DFT results

compound & space group & system & method & remark & result \\
\hline
Ge1 Mo1 Si1 & P3_212, trigonal & (11-20) plane strained biaxially by -0.75% & PET-MAD-S 1.6 (machine-learned potential) & - & energy difference ΔE with respect to the unstrained lattice 2.145 meV/atom; direction-averaged in-plane stress σ_ip (positive for tension) -3.249 GPa \\
Ti5CuNi2 & P4/mmm & - & BEEF-vdW & - & D(E) averaged from about 0.4 eV below to about 0.4 eV above E_F 1.554 states/eV per atom \\
Co1 Ni1 Pd2 & P-6m2, hexagonal & - & SOGGA & - & ΔH_f 0.1 eV/atom \\
NbNiMo4 & Cmmm & - & DFT-PBEsol & - & volume 15 Å3/atom \\
Mn1 O6 Pd1 Pt1 & P-31m, trigonal & - & rMGGAC & not the ground state & largest local spin magnetic moment μ_spin 3.093 Bohr magnetons \\
O2 Zr1 & P3_121, trigonal & - & AM05+U & doubtful & hole eff. mass (directional harmonic avg.) 2.199 mₑ \\
Al1 Hf3 & Pm-3n, cubic & - & SG4 & - & ΔH_f -0.2 eV/atom \\
Al2TeSe & P3m1 & - & vdW-DF & - & ΔH_f -0.7 eV/atom \\